Computed values

Within DFT-r2SCAN, Ta replacing Al (site 2 of 2) in D022 Al3V (1 of 27 replaced) is found to have a lattice parameter a of 3.772 Å, a lattice parameter c of 8.229 Å, an average nearest-neighbor distance at the 12-coordinate dopant site of 2.752 Å and a volume change per atom of 1.337 %.

Pb substituting for Li in LiSc2NbO6 [R3] (1 in 4) was studied in DFT-HSE06, where its calculated largest gap near EF equals 2.346 eV, its calculated highest occupied to lowest unoccupied eigenvalue gap equals 1.472 eV, its net spin magnetic moment per cell equals 1 μ_B and its maximum site-projected spin moment equals 0.454 μ_B.

B2 AlPd [No. 221] was studied in DFT-r2SCAN, where its DOS within ~0.4 eV of EF equals 0.325 states/eV per atom.

Within r2SCAN+D4, the (100) surface of KAuO2 [Cmcm] (6.5 Å film) is found to have a calculated band gap of 1.00 eV.

Within DFT-r2SCAN, a neutral C vacancy (next to 6 Ta) in V2HfTa2C5 [R3m] (40-atom cell, from the pure elements) is found to have a defect formation enthalpy ΔHf of 0.80 eV.

A neutral H interstitial defect in Heusler AlCo2Nb [No. 225] (32 atoms per supercell) was studied in DFT-r2SCAN (remark: doubtful: the average over energy may be far from the value at the Fermi level itself, and can even change the other way), where its spin polarization around the Fermi energy equals 93.35 %.

Within r2SCAN+D3(BJ)-ATM, Br replacing S (site 2 of 4) in VMoNb2S8 [No. 187] (1 of 24 replaced) is found to have a ΔE_sub of 1.00 eV.

Within DFT-HSE06, Cu substituting for Ge in L12 Ni3Ge [Pm-3m] (1 in 8) is found to have a DOS within ~0.4 eV of EF of 0.227 states/eV per atom, a spin polarization around the Fermi energy of 36.83 %, a net spin magnetic moment per cell of 11.09 μ_B and a maximum site-projected spin moment of 0.657 μ_B.

Within DFT-HSE06, a neutral H interstitial in Ag6TeO8 [R-3] (30-atom cell, from the pure elements) (remark: doubtful: it includes the strain energy of another functional's geometry) is found to have a defect formation enthalpy ΔHf of -0.89 eV.

Within DFT-HSE06, TaZrC2(100) [No. 129] (4.8 Å thick) is found to have a calculated band gap of 0.00 eV.

Vanadium replacing Cu in SnHgCu2Te4 [No. 121] (1 of 8 replaced) was studied in DFT-r2SCAN (remark: doubtful), where its ΔE_sub equals 0.44 eV.

Within DFT-r2SCAN, a neutral Y vacancy defect (5-fold site) in FeY2C2 [No. 12] (30 atoms per supercell) is found to have a maximum site-projected spin moment of 2.196 μ_B.